At the r²SCAN level, Mn2Sn7Y3 [Cmmm] shows a formation enthalpy of -0.35 eV/atom.
At the r²SCAN level, ordered BaMg2.5Zn1.5 [Ibam] shows a formation enthalpy of -0.09 eV/atom.
According to r²SCAN, EuCm3(PO4)4 [Cm] has a formation enthalpy of -3.10 eV/atom.
At the r²SCAN level, double perovskite Gd2IrMgO6 shows a formation enthalpy of -2.74 eV/atom.
According to r²SCAN, Al6Mg2Rh [P-3m1] has a formation enthalpy of -0.24 eV/atom.
At the r²SCAN+rVV10 level, C10H18BrNO4S [P2_1] shows a formation enthalpy of -0.37 eV/atom.
At the r²SCAN level, Nb5Ni [Cmmm] shows a formation enthalpy of 0.00 eV/atom.
According to r²SCAN+rVV10, C5H8ClN5O6 [P-1] has a formation enthalpy of -0.38 eV/atom.
At the r²SCAN level, NbSbV2 [Ama2] shows a formation enthalpy of -0.26 eV/atom.
According to r²SCAN, MnCo2Ga4 [P4/mmm] has a formation enthalpy of -0.19 eV/atom.
According to r²SCAN+U, BiCu2O7Sr2Y [Ima2] has a formation enthalpy of -2.24 eV/atom.
At the r²SCAN level, LaCuAuSi2 [I-4m2] shows a formation enthalpy of -0.66 eV/atom.